DFT results

Within r2SCAN, an O atom (bonded to 2 In and 1 Zn; to 2 In and 2 Zn without the defect; 1.79 Å from the defect) at an O vacancy (charge 0; the missing O was bonded to 3 In and 1 Ga; nearest metals In at 1.9 Å, In at 2.0 Å, In at 2.5 Å, Ga at 2.5 Å and Ga at 2.9 Å) in amorphous InGaZnO4 (remark: not checked against measurements; a learned potential made the glass; with the core hole its sign may differ) is found to have an initial-state contribution to the O 1s binding energy shift from the average over O atoms in the defect-free film of -0.46 eV and a defect-induced initial-state shift in the O 1s binding energy of the same atom of 0.06 eV.